Calculated properties

PBE run on SrAuGe in P-6m2 finished: E_f = -0.69 eV per atom